Tl2Pb2InBr7 [Imm2] by r²SCAN+rVV10 => abs(CQ) for In 49.1 MHz, highest nuclear quadrupole resonance frequency of indium 8.01 MHz
Y2MnCo [R3m] by r²SCAN+rVV10 => abs(CQ) for Co 24.1 MHz, highest nuclear quadrupole resonance frequency of cobalt 5.17 MHz